Simulation summary

The etch step Cl2(g) → Cl (on 1 In and 1 P) + Cl (on 1 In), with the surface's In-P parted (Cl2 breaking its Cl-Cl bond) on adsorbate-free InP(110) (1.47 nm² cell) was studied in r2SCAN+rVV10, where its Cl-Cl distance at the transition state, a bond that the reaction breaks equals 2.43 Å and its lower bound on ν‡, the imaginary frequency at the saddle point equals 59 cm⁻¹.